Calculated properties

Task: estimate the result of a mean-field microkinetic model on RPBE//rev-vdW-DF2 (worse than guessing on published processes) for thermal Rh ALD on a Rh(211) substrate with RhCp(CO)2 as the precursor, O<sub>3</sub> as the first co-reactant and H<sub>2</sub> as the second (doses: 10 Pa for 2 s then 100 Pa for 10 s then 100 Pa for 10 s, with 5 s purges) (remark: this model missed its lab check; every site acts as a step edge in the model; the precursor already loosens a ligand as it lands; the model has no sink for the precursor's carbon, so any that stays limits growth; saturation is unsure, as dense layers rebuild the surface; no growth of Rh; that may be false, as this functional puts deposition too far uphill; the outcome rests on a by-product's vapour pressure, which is very unsure).
Answer: net areal density of Rh atoms added per cycle at 400 °C 0.074 atoms/nm²